{"formula": "BaSe2", "sg": "P3_121, trigonal", "xc": "HSE06", "calculated band gap [eV]": 1.08}
{"formula": "(0001)-oriented DyTaN2 surface", "sg": "P6_3/mmc, hexagonal", "xc": "r²SCAN", "surface energy [J/m²]": 2.55}
{"formula": "alpha-SnO", "sg": "P4/nmm", "observed": "formation enthalpy = -286 kJ/mol (tetragonal)", "xc": "HSE06+D3", "formation energy [eV per atom]": -1.29}
{"formula": "BaV2O6", "sg": "C2/m, monoclinic", "xc": "r2SCAN+rVV10", "net magnetic moment [μB per atom]": 0.00}